Calculated properties

We ran HSE06 on r²SCAN+rVV10 geometries on RP Ba2SnO4 (at zero stress) (remark: not checked against measurements) and found that its energy relative to 1 perovskite BaSnO3 + 1 rock-salt BaO is -454.7 meV per formula unit.